First-principles data

When an O atom (bonded to 1 In, 1 Ga and 2 Zn; 3.32 Å from the defect) at an O vacancy holding one H (charge -1; as H on metal; the missing O was bonded to 1 In, 1 Ga and 1 Zn; nearest metals Ga at 1.8 Å, Zn at 2.1 Å, In at 2.6 Å, Zn at 2.7 Å and Zn at 3.3 Å) in amorphous InGaZnO4 is calculated with HSE06 on r²SCAN geometries (remark: such values missed their lab check; a learned potential made the glass; it may ionize in a larger cell; metals trap two of the electrons, and in HSE06 such forms are almost never as stable as charge +1; includes a lasting rearrangement of the glass; the sign means little, as η is near 1), the quadrupole coupling C_Q of ¹⁷O is -1.53 MHz.